Computed values

MoSeTe/WSe₂ vdW heterojunction by r2SCAN+rVV10 with HSE06 band edges (remark: this method failed a lab check: barrier for holes) -> VBO (WSe₂ relative to MoSeTe) -0.211 eV
TiNBr on HgI2 by r2SCAN+rVV10 with HSE06 band edges (remark: this method failed a lab check: barrier for holes) -> VBO (HgI₂ relative to TiNBr) 0.470 eV
PtS₂/WSSe vdW heterojunction by r2SCAN+rVV10 with HSE06 band edges (remark: this method failed a lab check: barrier for holes) -> VBO (WSSe relative to PtS₂) 1.59 eV
MoTeS/HfS₂ vdW heterojunction by r2SCAN+rVV10 with HSE06 band edges (remark: this method failed a lab check: barrier for holes) -> VBO (HfS₂ relative to MoTeS) -0.629 eV
TeO2 on PtO2 by r2SCAN+rVV10 with HSE06 band edges (remark: this method failed a lab check: barrier for holes) -> VBO (PtO₂ relative to TeO₂) -1.54 eV
WTeS/MoSTe vdW heterojunction by r2SCAN+rVV10 with HSE06 band edges (remark: this method failed a lab check: barrier for holes) -> VBO (MoSTe relative to WTeS) 1.19 eV
TiNBr on WSeS by r2SCAN+rVV10 with HSE06 band edges (remark: this method failed a lab check: barrier for holes) -> VBO (WSeS relative to TiNBr) 1.04 eV
PbFI/MoO₃ vdW heterojunction by r2SCAN+rVV10 with HSE06 band edges (remark: unreliable, as it has next to no gap; this method failed a lab check: barrier for holes) -> VBO (MoO₃ relative to PbFI) -2.32 eV
ZrSSe/HfS₂ vdW heterojunction by r2SCAN+rVV10 with HSE06 band edges (remark: this method failed a lab check: barrier for holes) -> VBO (HfS₂ relative to ZrSSe) -0.553 eV
WTeS/PtTe₂ vdW heterojunction by r2SCAN+rVV10 with HSE06 band edges (remark: this method failed a lab check: barrier for holes) -> VBO (PtTe₂ relative to WTeS) 1.35 eV
MoₓW₁₋ₓTe₂ (x = 0.5)/WS₂ vdW heterojunction by r2SCAN+rVV10 with HSE06 band edges (remark: this method failed a lab check: barrier for holes) -> VBO (WS₂ relative to Mo₀.₅W₀.₅Te₂) -0.910 eV
PtSe₂/MoSi₂N₄ vdW heterojunction by r2SCAN+rVV10 with HSE06 band edges (remark: this method failed a lab check: barrier for holes) -> VBO (MoSi₂N₄ relative to PtSe₂) -0.158 eV
MoₓW₁₋ₓSe₂ (x = 0.5)/PtTe₂ vdW heterojunction by r2SCAN+rVV10 with HSE06 band edges (remark: this method failed a lab check: barrier for holes) -> VBO (PtTe₂ relative to Mo₀.₅W₀.₅Se₂) 0.890 eV
GaS/SnSe₂ vdW heterojunction by r2SCAN+rVV10 with HSE06 band edges (remark: this method failed a lab check: barrier for holes) -> VBO (SnSe₂ relative to GaS) 0.324 eV
ZrS₂/PtTeSe vdW heterojunction by r2SCAN+rVV10 with HSE06 band edges (remark: this method failed a lab check: barrier for holes) -> VBO (PtTeSe relative to ZrS₂) 1.27 eV
HfSe₂/ZrSeS vdW heterojunction by r2SCAN+rVV10 with HSE06 band edges (remark: this method failed a lab check: barrier for holes) -> VBO (ZrSeS relative to HfSe₂) -0.357 eV